[optB88-vdW on rev-vdW-DF2 geometries] unmodified GaN (10-10) surface, ordered monolayer of the carboxylic acid C7HF5O2 (R-COOH → RCOO* + H*, R = pentafluorophenyl, H* on a surface anion), coverage 2.43 molecules nm⁻², 2 per surface cell (remark: not checked against measurements): reaction energy per molecule (from the uncoated surface and the gas, negative if favourable) = -4.07 eV
[r2SCAN] amorphous Ga2O3 (a-Ga2O3), O atom (bonded to 3 Ga; 2.55 Å from the defect) (the lower in coupling of 2 such) at an O vacancy holding one H (charge +1; as H on metal; the missing O was bonded to 3 Ga; nearest metals Ga at 1.9 Å, Ga at 2.1 Å, Ga at 2.1 Å, Ga at 3.0 Å and Ga at 3.2 Å) (remark: such values missed their lab check; a learned potential made the glass): quadrupole coupling C_Q of ¹⁷O = 4.65 MHz, field-gradient asymmetry η = 0.87
[rev-vdW-DF2] SiH2I2 adsorbed on (112)-oriented, Si-terminated tetragonal WSi2 after prior adsorption of 5.6 I atoms/nm², lateral cell area: 1.24 nm² (remark: the surface itself rearranges; the layer has a lower arrangement that the search missed; may include a further rebuilding of the surface): longest I-Si bond length within the adsorbate = 2.47 Å, Si-H bond length within the adsorbate = 1.49 Å
[r2SCAN molecular dynamics] 1L-WS2, one impact of a neutral 15 eV Ar atom, impinging along the normal 0.1 Å from the top atom (S), path 0.10 Å from S at the top and 1.73 Å from W sunk 1.6 Å below the top, 0 K substrate, depth positive below the host's top atom, negative above (remark: one trajectory, not a mean): kinetic energy of the slab (at 81.5 fs) = 5.13 eV, kinetic energy of the slab (at 96.8 fs) = 2.50 eV, kinetic energy of the slab (at 110.6 fs) = 2.75 eV, kinetic energy of the slab (at 152.9 fs) = 4.36 eV, kinetic energy of the slab (at 405.7 fs) = 5.43 eV
[r2SCAN+rVV10] tetragonal SrTiO3(001) surface with TiO2 termination, bare to begin with, plus 5.0 adsorbed HF per nm², A = 1.21 nm² per surface cell (remark: a rebuilt layer, which a real surface needn't reach): mean Bader charge (added H bonded to 1 O) = 0.62 e, mean H-O bond length (added H bonded to 1 O) = 0.978 Å
[r2SCAN+rVV10] t-ZrO2 (100) slab in vacuum (P42/nmc, 8 cation layers), orientation given for a 3.6 × 3.6 × 5.2 Å bulk cell, excess oxygen bound as peroxide, 3 O per 37 Å² cell on each surface (remark: not checked against measurements; it may have no barrier to the lower form; only metastable): mean bond length of O bound to 3 cations (at the face with the lower vacuum level) = 2.08 Å, mean Bader charge of O bound to 3 cations (at the face with the lower vacuum level) = -1.29 e, mean bond length of peroxide O bound to 1 cation (at the face with the lower vacuum level) = 2.04 Å, mean Bader charge of peroxide O bound to 1 cation (at the face with the lower vacuum level) = -0.56 e, mean bond length of peroxide O bound to 2 cations (at the face with the lower vacuum level) = 2.21 Å, mean Bader charge of peroxide O bound to 2 cations (at the face with the lower vacuum level) = -0.66 e
[HISS] diamond cubic elemental silicon, O–Au defect pair (O_{i}–Au_{Si}), total spin moment of 0 μB in the +1 charge state and 1 μB in the 0 charge state (remark: such values missed their lab check): relaxation energy (charge +1, from the geometry of charge 0) = 0.12 eV, Huang Rhys factor (charge +1, from the geometry of charge 0) = 5.6, effective phonon energy (charge +1, along the +1/0 configuration coordinate) = 21 meV, relaxation energy (charge 0, from the geometry of charge +1) = 0.12 eV, Huang Rhys factor (charge 0, from the geometry of charge +1) = 5.7, effective phonon energy (charge 0, along the +1/0 configuration coordinate) = 21 meV
[r2SCAN+rVV10] MFM capacitor at V = 0 (film: Pca21 Hf0.5Zr0.5O2 (001), both electrodes: IrO2 (100) with O termination), 8 cation planes thick, ordered alloy, rutile IrO2 strained to fit the film, abrupt single-domain model, polarization counted from cubic fluorite, with 1/2 O added for each outermost cation at its top interface, polarized toward the top interface, at the interface that the polarization points away from (remark: not checked against measurements; an electrode reconstructed): areal density of contacts from the film's Hf to the electrode's Ir = 6.3 per nm², shortest length of contacts from the film's Hf to the electrode's Ir = 3.11 Å, mean length of contacts from the film's Hf to the electrode's Ir = 3.30 Å
[optB88-vdW on rev-vdW-DF2 geometries] clean α-Al2O3(0001) surface, ordered monolayer of the thiol C7H8S (R-SH → RS* + H*, R = benzyl, H* on a surface anion) (remark: not checked against measurements; a small difference, which magnifies errors): reaction energy per added molecule (on going from 2.56 to 3.41 per nm², negative if favourable) = -1.4 eV, reaction energy per added molecule (on going from 3.41 to 5.11 per nm², negative if favourable) = -1.6 eV
[HSE06 ΔSCF] orthorhombic Hf0.5Zr0.5O2(100) on amorphous SiO2, Hf atom (bonded to 6 O at 2.04 to 2.21 Å; 2.1 Å from the defect's centre; 4.0 Å into the orthorhombic Hf0.5Zr0.5O2 from the interface) at an O vacancy (charge 0; 4.5 Å into the orthorhombic Hf0.5Zr0.5O2 from the interface) in a stack (remark: atoms' shifts narrowly missed their lab check; one small model of the interface; the alloy is an ordered stand-in; the frozen core made Hf's shifts 21% too large in test molecules): core-level Hf 4f binding-energy shift (relative to the same atom without the defect) = -0.58 eV
[rev-vdW-DF2 on r2SCAN+rVV10 geometries] a-SiOₓ (x = 1.5, Si44O66 model), reaction Si-Si + HCl → Si-Cl + H-Si of one molecule with one Si-Si bond, minimum from a search over such bonds (remark: the same calculation in r2SCAN+rVV10 missed its lab check on reaction energies; the glass is a bond-switching model): reaction energy (from the free gas and the empty glass, negative if favourable) = -0.95 eV
[r2SCAN with semicore states] a-InGaO (In:Ga = 1:5), Ga atom (bonded to 5 O at 1.82 to 2.34 Å), quenched structure 4, no defects (remark: such values missed their lab check; a learned potential made the glass; the sign means little, as η is near 1): quadrupole coupling C_Q of ⁷¹Ga = 30.1 MHz
[r2SCAN] interstitial Cr in a-SiN:H with 20 at.% H, charge state 0, averaged over cells (remark: the glass is a bond-switching model): Bader charge of Cr (at the transition state of migration) = 1.05 e, net spin moment (at the transition state of migration) = 4 μB, distance from Cr to its nearest atom (at the transition state of migration) = 1.75 Å, strain energy of the glass (at the transition state of migration) = 4.55 eV
[HSE06] Ge4Se3S (space group P-1), interstitial Ti, an ordered alloy (remark: a lower state may be missing; this method missed its lab check): highest stable charge = 3 e
[PBEsol] individual nickel atom adsorbed on the (110) surface of copper under an equibiaxial compressive strain of 1.5% (remark: not checked against measurements): hopping diffusion barrier in the second easiest direction = 1.814 eV, barrier for exchange with a surface atom = 0.308 eV
[r2SCAN ΔSCF] 4H-carborundum, Mg–Be defect pair (Mg_{Si}–Be_{Si}), 4H polytype, charge -2, on the Si site with 4 C at 1.88 to 1.89 Å, atom: C with 1 Be at 1.77 Å, 2 Si at 1.84 to 1.85 Å and 1 Mg at 2.18 Å, 1.8 Å from the defect (remark: such values missed their lab check; the ground state's spin is unsure): initial-state part of the C 1s shift (relative to the same site in the perfect crystal) = -0.52 eV